Calculated properties

DFT-r2SCAN run on iridium (Fm3̄m, cubic), W impurity (remark: this method missed its lab check on differences between solutes) finished: equilibrium vacancy-mechanism diffusion activation energy Q, measured from its lowest-energy site = 4.85 eV
optB86b-vdW on r2SCAN geometries run on osmium (P6₃/mmc, hexagonal), Si impurity (remark: the same calculation in r2SCAN missed its lab check on differences between solutes) finished: equilibrium vacancy-mechanism diffusion activation energy Q, measured from its lowest-energy site = 5.29 eV
PBEsol on r2SCAN geometries run on molybdenum (Im3̄m, cubic), Al impurity (remark: the same calculation in r2SCAN missed its lab check on differences between solutes) finished: equilibrium vacancy-mechanism diffusion activation energy Q, measured from its lowest-energy site = 4.31 eV
PBEsol on r2SCAN geometries run on metallic rhodium (Fm3̄m, cubic), Al impurity (remark: the same calculation in r2SCAN missed its lab check on differences between solutes) finished: equilibrium vacancy-mechanism diffusion activation energy Q, measured from its lowest-energy site = 3.94 eV
optB86b-vdW on r2SCAN geometries run on Ti (P63/mmc), dissolved Ag (remark: the same calculation in r2SCAN missed its lab check on differences between solutes) finished: equilibrium vacancy-mechanism diffusion activation energy Q, measured from its lowest-energy site = 2.73 eV
RPBE on r2SCAN geometries run on wolfram (Im3̄m, cubic), Mo impurity (remark: the same calculation in r2SCAN missed its lab check on differences between solutes) finished: equilibrium vacancy-mechanism diffusion activation energy Q, measured from its lowest-energy site = 4.88 eV
DFT-r2SCAN run on copper (Fm3̄m, cubic), Ir impurity (remark: this method missed its lab check on differences between solutes) finished: equilibrium vacancy-mechanism diffusion activation energy Q, measured from its lowest-energy site = 2.65 eV
optB86b-vdW on r2SCAN geometries run on rhenium (P6₃/mmc, hexagonal), Cu impurity (remark: the same calculation in r2SCAN missed its lab check on differences between solutes) finished: equilibrium vacancy-mechanism diffusion activation energy Q, measured from its lowest-energy site = 4.96 eV
PBEsol on r2SCAN geometries run on hafnium metal (P6₃/mmc, hexagonal), Cu impurity (remark: the same calculation in r2SCAN missed its lab check on differences between solutes) finished: equilibrium vacancy-mechanism diffusion activation energy Q, measured from its lowest-energy site = 3.08 eV
RPBE on r2SCAN geometries run on elemental tantalum (Im3̄m, cubic), Mo impurity (remark: the same calculation in r2SCAN missed its lab check on differences between solutes) finished: equilibrium vacancy-mechanism diffusion activation energy Q, measured from its lowest-energy site = 4.06 eV